BCo6Ga2 [P-62m], spins alternating (0001) planes | AM05 (remark: doubtful: it includes the strain energy of another functional's geometry) | total energy with respect to the ferromagnetically initialised solution: 57.53 meV per Co atom
ScIrFeB2 [I-4m2] | DFT (LDA) | DOS within ~0.2 eV of EF: 0.746 states/eV per atom | spin polarisation in the vicinity of the Fermi level: -12.46 % | largest single-site spin moment (m_max): 0.400 μ_B
BiGe2O3 [C2/m] | SCAN+rVV10 | DOS within ~0.4 eV of EF: 0.194 states/eV per atom
VP4 [C2/c], +1.5% biaxial strain in the (100) plane, other dimensions held | TM | DOS within ~0.2 eV of EF: 0.499 states/eV per atom